formula, space group, theory, magnesium electric field gradient (V_zz) [×10²¹ V/m²], Mg quadrupolar asymmetry parameter η_Q, Mg quadrupolar coupling constant C_Q (absolute value) [MHz], highest nuclear quadrupole resonance frequency of magnesium [MHz]
monoclinic MgGa₅, No. 8, r2SCAN, 0.34, 0.57, 1.63, 0.463